ZnPtO₃ [R3c], temperature: 300 by Boltzmann equation in the hybrid HSE06 => mean lattice thermal conductivity at 300 K by the Boltzmann equation in HSE06 17.93 W/(m K), lattice thermal conductivity in HSE06 at 300 K in the worst direction 17.62 W/(m K), ratio of the lattice thermal conductivity in HSE06 at 300 K in the best direction to that in the worst 1.05, mean width of the phonons, as a share of their frequency, in HSE06 at 300 K 1.3 %, share of the lattice thermal conductivity that is tunnelling between modes at 300 K by the Boltzmann equation in HSE06 1.57 %
Sr2GeSe2S2 [Ama2], temperature: 300 by Boltzmann equation in the hybrid HSE06 => mean lattice thermal conductivity at 300 K by the Boltzmann equation in HSE06 0.776 W/(m K), lattice thermal conductivity in its worst direction at 300 K by the Boltzmann equation in HSE06 0.76 W/(m K), ratio of the best direction's lattice thermal conductivity to the worst's at 300 K by the Boltzmann equation in HSE06 1.05, mean width of the phonons, as a share of their frequency, at 300 K by the Boltzmann equation in HSE06 3.53 %, share of the lattice thermal conductivity that is tunnelling between modes at 300 K by the Boltzmann equation in HSE06 17.95 %
MgNi4O8 [R-3m], temperature: 300 by Boltzmann equation in the hybrid HSE06 (remark: without scattering by spins, k-mesh untested) => mean lattice thermal conductivity at 300 K by the Boltzmann equation in HSE06 30.73 W/(m K), lattice thermal conductivity in its worst direction at 300 K by the Boltzmann equation in HSE06 8.44 W/(m K), ratio of the best direction's lattice thermal conductivity to the worst's at 300 K by the Boltzmann equation in HSE06 4.96
BaSiN₂ [Cmce], temperature: 300 by Boltzmann equation in the hybrid HSE06 => mean lattice thermal conductivity at 300 K by the Boltzmann equation in HSE06 6.79 W/(m K), lattice thermal conductivity in its worst direction at 300 K by the Boltzmann equation in HSE06 3.15 W/(m K), ratio of the best direction's lattice thermal conductivity to the worst's at 300 K by the Boltzmann equation in HSE06 2.78, mean width of the phonons, as a share of their frequency, at 300 K by the Boltzmann equation in HSE06 1.40 %, share of the lattice thermal conductivity that is tunnelling between modes at 300 K by the Boltzmann equation in HSE06 4.00 %